| Compound | Case | Method | Remark | Result |
|---|---|---|---|---|
| SiO2(101) surface in the α-cristobalite phase with a silanol number of 4.9 OH/nm² (single silanols) | etch step (*O)3Ge(OH) + HF(g) + H2O(g) → (*O)3GeF + H2O(g) + H2O(g) (HF replacing OH, with H2O as the proton's relay; Ge in place of the reacting Si atom), 1.63 nm² surface cell | transition-state theory on HSE06-D3(BJ)//r2SCAN+rVV10 with a ωB97M-V cluster correction | r2SCAN+rVV10 missed its lab check on barriers; a lower path may exist; the products lie above the transition state | log10 of the rate constant in s⁻¹ for passage from the adsorbed state through the TS at 25 °C -0.8; log10 of the rate constant in s⁻¹ for passage from the adsorbed state through the TS at 250 °C 4.6; log10 of the rate constant in s⁻¹ for passage from the adsorbed state through the TS at 600 °C 7.5 |
| clean Si(001)-2×1, strained by −3.0% in its plane | reaction PH3(g) → PH2* + H* (dissociative adsorption) at the two atoms of one dimer (bare Si and bare Si), 2.22 nm² cell | transition-state theory on rev-vdW-DF2//r2SCAN+rVV10 | r2SCAN+rVV10 missed its lab check on barriers | common logarithm of the rate constant in s⁻¹ for the adsorbed reactant to cross the barrier at 800 °C 9.4; common logarithm of the rate constant in s⁻¹ for the adsorbed reactant to cross the barrier at 1000 °C 9.9 |